First-principles data

- Ta₂Si(101) [I4/mcm]/KAlF₄(001) [P4/mbm]: r2SCAN+rVV10 (remark: this method failed a lab check: work of separation) work of separation 0.309 J/m²
- TaN(100) [Fm3̄m]/BaTiO₃(100) [Amm2]: r2SCAN+rVV10 shortest distance across 2.04 Å, interface dipole -1.17 eV
- monolayer LaOCl stacked on monolayer PbFI: r2SCAN+rVV10 with HSE06 band edges (remark: this method failed a lab check: barrier for holes) hole barrier from the lower sheet into the upper 1.07 eV
- Co(0001) on zabuyelite-structured Li₂CO₃(001): r2SCAN+rVV10 with HSE06 band edges electron barrier 4.38 eV
- ScPt(110) [Pm3̄m] on SiC₂N₄(110) [Pn3̄m]: r2SCAN+rVV10 with HSE06 band edges (remark: this method failed a lab check: a barrier's change between two metals on one substrate) electron barrier 2.95 eV, hole barrier 2.61 eV
- C2/c BiO2(111) on C2/c Nb2O5(111): r2SCAN+rVV10 work of separation 1.79 J/m², shortest distance across 1.97 Å, interface dipole 0.226 eV
- Pbca PdSe2(001) on F-43m InP(100): r2SCAN+rVV10 shortest distance across 2.40 Å, interface dipole -1.28 eV
- KCl(100) [Fm3̄m]/ScNiBi(100) [F4̄3m]: r2SCAN+rVV10 work of separation 0.601 J/m², shortest distance across 2.57 Å, interface dipole -2.47 eV